Simulation summary

- ZrCu (space group P21/m), (001) surface, ending in Zr over Cu: r²SCAN isotropic surface stress f (tensile positive) 1.3 N/m
- Ba$_4$PtTi$_2$O$_{10}$ (barium platinum titanium oxide) (space group Cmce), (010) surface plane, BaO-terminated, with Ti beneath: r²SCAN isotropic surface stress f (tensile positive) 1.1 N/m
- intermetallic DyCd$_3$ (space group Cmcm), (010) surface plane, terminated by 2 Cd, with Dy beneath: r²SCAN isotropic surface stress f (tensile positive) 0.7 N/m
- BiMoO$_4$ (bismuth molybdenum oxide) (space group Cmcm), (100) surface plane, BiMoO$_4$-terminated, with BiMoO$_4$ beneath: r²SCAN isotropic surface stress f (tensile positive) 0.8 N/m
- CsSmZnTe$_3$ (cesium samarium zinc telluride) (space group Cmcm), (011) surface plane, Zn-terminated, with 2 Te beneath: r²SCAN+rVV10 (remark: 4f levels left out) isotropic surface stress f (tensile positive) 0.2 N/m
- Rh4In3Ga (space group P4/mmm), (100) surface, ending in half a plane of Rh over In3Ga: r²SCAN isotropic surface stress f (tensile positive) 1.1 N/m
- BaP$_4$Te$_2$ (space group Pnma), (101) surface plane, terminated by a half-occupied layer of Te, with Ba beneath: r²SCAN+rVV10 isotropic surface stress f (tensile positive) 0.1 N/m
- kravtsovite (PdAg$_2$S), (110) surface plane, Ag-terminated, with S, Ag and 2 Pd beneath: r²SCAN isotropic surface stress f (tensile positive) 1.9 N/m
- chalcopyrite InGaSb$_2$, (101) surface plane, terminated by a half-occupied layer of Sb, with Ga beneath: r²SCAN+rVV10 isotropic surface stress f (tensile positive) 1.3 N/m
- Ag$_2$HgGeTe$_3$S (space group Cm), (010) surface plane, Te-terminated, with Ag beneath: r²SCAN+rVV10 isotropic surface stress f (tensile positive) 0.3 N/m
- spinel Sn3N4 (space group Fd-3m), (100) surface, ending in half a plane of Sn over 2 N: r²SCAN isotropic surface stress f (tensile positive) 1.1 N/m
- Tl$_4$Ta$_2$S$_{11}$ (thallium tantalum sulfide) (space group P$\bar{1}$), (001) surface plane, S-terminated, with Tl beneath: r²SCAN+rVV10 isotropic surface stress f (tensile positive) 0.3 N/m
- TiNbSbO$_6$ (space group P$\bar{1}$), (001) surface plane, terminated by a half-occupied layer of Sb, with 2 O beneath: r²SCAN isotropic surface stress f (tensile positive) -0.2 N/m
- ZnAlAsS (space group R3m), (11$\bar{2}$0) surface plane, ZnAlAsS-terminated, with ZnAlAsS beneath: r²SCAN isotropic surface stress f (tensile positive) 0.4 N/m
- intermetallic Sc$_2$PtZn (space group Fm$\bar{3}$m), (110) surface plane, Sc$_2$PtZn-terminated, with Sc$_2$PtZn beneath: r²SCAN isotropic surface stress f (tensile positive) 1.8 N/m
- intermetallic LaZn$_2$Al$_2$ (space group I4/mmm), (101) surface plane, terminated by a half-occupied layer of La, with Al beneath: r²SCAN isotropic surface stress f (tensile positive) 0.9 N/m